Simulation summary

lithium copper gallium selenide (LiCuGa$_{2}$Se$_{4}$) in I-4, Sn-on-Ga substitution (site 2 of 2), 1 in 8
functional: r2SCAN
lattice parameter along the a axis: 5.747 angstrom
c lattice constant: 11.16 angstrom
mean distance between the dopant and its 4 nearest neighbours: 2.699 angstrom
relative variation of the volume per atom: 2.685 %

tetragonal Na4AsBr in I4/mmm, no. 139, S substituting for Br (S(Br)), 1 in 4
functional: PBE
lattice parameter along the a axis: 6.744 angstrom
c lattice constant: 7.599 angstrom
mean distance between the dopant and its 8 nearest neighbours: 2.857 angstrom
relative variation of the volume per atom: -1.476 %

tungsten molybdenum carbide (WMoC) in P2$_{1}$2$_{1}$2
functional: r2SCAN
lattice parameter along the a axis: 4.722 angstrom
lattice parameter b: 5.206 angstrom
c lattice constant: 6.065 angstrom

thorium antimonide (ThSb$_{2}$) in Cmme, Sn-on-Sb substitution (5-fold site), under +1.5% of biaxial strain in the (110) plane, 1 in 16
functional: PBEsol
lattice parameter along the a axis: 6.139 angstrom
lattice parameter b: 6.267 angstrom
c lattice constant: 9.134 angstrom
mean distance between the dopant and its 5 nearest neighbours: 3.250 angstrom
relative variation of the volume per atom: 0.060 %